We ran r²SCAN+rVV10 on the etch step (*Ge)SiF3 → *GeF + SiF2(g) (SiF2 leaving) on H-terminated Ge(111) (one H per surface Ge atom) (1.25 nm² cell) and found that its zero-point vibrational energy correction to the reaction energy, products at infinite separation is -0.09 eV. We ran r²SCAN+rVV10 on the reaction I* + H* → HI(g) (recombinative desorption) at an adatom and the nearest rest atom (Si-I and Si-H) on otherwise clean silicon(111)-2×2 with adatoms (1.54 nm² cell) and found that its change in zero-point energy on reaction to the separated products is -0.11 eV. We ran r²SCAN+rVV10 on the reaction Ga-O + HCl → Ga-Cl + H-O of one molecule with one Ga-O bond in a-Ga2O3 (at one 2.01 Å bond picked as typical, with the attacked Ga bonded to 6 O, and the leaving O to 3 Ga at angles of 107° and 131° to the bond) (remark: a learned potential made the glass; other bonds change too; the molecule falls apart with no barrier) and found that its zero-point contribution to the energy of reaction (referenced to the isolated molecule and pristine glass) is 0.18 eV. When the reaction SiH2Cl2(g) + NH2* → NH(SiH2Cl)* + HCl(g) (exchange with a surface group; the molecule's Si atom gives one of its own H atoms to the leaving group, and takes the surface's) at a surface Al atom on otherwise H-covered AlN(0001) surface (H on three top atoms in four, a neighbouring Al bears H, 1.00 nm² cell) is calculated with r²SCAN+rVV10 (remark: the surface rearranged as it relaxed), the reaction zero-point energy change ΔZPE (infinitely separated reactants to infinitely separated products) is -0.14 eV. When the reaction Zn-O + HCl → Zn-Cl + H-O of one molecule with one Zn-O bond in a-ZnSnO3 (at one 2.01 Å bond picked for a low transition state, with the attacked Zn bonded to 4 O, and the leaving O to 2 Sn and 1 Zn at angles of 98° and 132° to the bond) is calculated with r²SCAN+rVV10 (remark: a learned potential made the glass; other bonds change too; the molecule falls apart with no barrier; includes a lasting rearrangement of the glass), the zero-point contribution to the energy of reaction (referenced to the isolated molecule and pristine glass) is 0.16 eV. When the reaction Hf-O + H2S → Hf-SH + H-O of one molecule with one Hf-O bond in a-HfSiO4 (at one 2.07 Å bond picked as typical, with the attacked Hf bonded to 6 O, and the leaving O to 1 Si and 2 Hf at angles of 100° and 141° to the bond) is calculated with r²SCAN+rVV10 (remark: a learned potential made the glass; other bonds change too; the attacked bond doesn't fully break), the zero-point contribution to the energy of reaction (referenced to the isolated molecule and pristine glass) is 0.20 eV.